Compound, Space group, Case, measured, Theory, Remark, Formation energy [eV/atom]
ordered Ta0.375Nb0.625N, "Imm2, #44", -, -, DFT-PBE, -, -1.12
Rb2SnF6, "P-3m1, #164", -, -, DFT-PBEsol, -, -2.76
ordered LaSc0.5Al0.5N2, "R3m, #160", -, -, DFT-PBE, doubtful: it includes the strain energy of another functional's geometry, -1.12
Zr2Ta3C2N3, "I4mm, #107", -, -, MACE-MPA-0 (machine-learned potential), -, -1.07
InNiO3, P63/mmc, -, -, PW91, -, -1.17
LaNbO4, "Cmmm, #65", -, -, DFT-PBE, -, -2.94
δ-HfN, -, -, formation enthalpy = -369.3 kJ/mol (298 K), DFT-PBE, -, -1.73
CdCoO3, "P4/mmm, #123", starting from the P4/mmm structure, -, LAK, doubtful: it includes the strain energy of another functional's geometry, -1.02
CeLaZn4, "Imm2, #44", -, -, MACE-MPA-0 (machine-learned potential), -, -0.32
CuAuClI, "Pmm2, #25", -, -, PBE+D3, doubtful: it includes the strain energy of another functional's geometry, -0.09
AuNiSn2, "P-3m1, #164", -, -, vdW-DF, -, -0.05
ordered Sn0.25Ge0.75S, "Cmmm, #65", -, -, DFT-PBEsol, -, -0.38